According to r2SCAN+rVV10, the reaction HF(g) → F(surface) + 1/2 H2(g) on initially bare Si0.5Ge0.5(100), with buckled dimers (p(2×2)), after adsorbing 3.3 F per nm² (1.23 nm² cell) (remark: this method missed its lab check on metals; one random arrangement of the alloy) has an integral reaction energy at this coverage, averaged from zero coverage of -1.86 eV.
At the RPBE//r2SCAN+rVV10 level, the reaction H(surface) + HCl(g) → Cl(surface) + H2(g) on Cl-exchanged Si(110):H (one H per top Si atom) with 7.2 H per nm² converted to Cl (1.25 nm² cell) (remark: r2SCAN+rVV10 missed its lab check on metals) shows an integral reaction energy at this coverage, averaged from zero coverage of -0.39 eV and an average reaction energy from 4.8 per nm² to this coverage of -0.17 eV.